First-principles data

Calculations on the reaction Si-O + CH3OH → Si-OCH3 + H-O of one molecule with one Si-O bond in amorphous carbon-doped silicon oxide (SiCOH) with a methyl/Si molar ratio of unity (represented by Si22C22O33H66) (for one 1.64 Å Si–O bond selected for low transition-state energy, attacked Si coordinated by 3 O and 1 C, leaving O by 2 Si, Si–O–Si angle 127°) with r2SCAN+rVV10 (remark: not checked against measurements; the glass is a bond-switching model) yield an energy of the molecular precursor state relative to the gas-phase molecule plus the empty glass of -0.58 eV.
With PBE0-D3(BJ) on r2SCAN+rVV10 geometries, we obtain for the reaction Sr-O + H2 → Sr-H + H-O of one molecule with one Sr-O bond in amorphous SrTiO3 (at one 2.36 Å bond picked as typical, with the attacked Sr bonded to 8 O, and the leaving O to 1 Ti and 3 Sr at angles of 102°, 110° and 118° to the bond) (remark: not checked against measurements; a learned potential made the glass; the search is unsure in glasses with a metal) an energy of the molecular precursor state relative to the gas-phase molecule plus the empty glass of 0.03 eV.
Calculations on the reaction Si-O + HCl → Si-Cl + H-O of one molecule with one Si-O bond in glassy Hf2Si2O5N2 (one bond chosen as representative, 1.67 Å long, coordination 2 O + 2 N at the attacked Si and 2 Si at the leaving O, angle at that O 129°) with PBE0-D3(BJ) on r2SCAN+rVV10 geometries (remark: not checked against measurements; a learned potential made the glass; other bonds change too; the search is unsure in glasses with a metal) yield an energy of the molecular precursor state relative to the gas-phase molecule plus the empty glass of 1.42 eV.
With rev-vdW-DF2 on r2SCAN+rVV10 geometries, we obtain for the reaction Zr-O + NH3 → Zr-NH2 + H-O of one molecule with one Zr-O bond in glassy ZrSiO4 (single typical site: bond length 1.99 Å, Zr under attack with 6 O neighbors, departing O with 3 Zr neighbors and angles to the bond of 107° and 119°) (remark: not checked against measurements; a learned potential made the glass; other bonds change too; the search is unsure in glasses with a metal) an energy of the molecular precursor state relative to the gas-phase molecule plus the empty glass of 0.35 eV.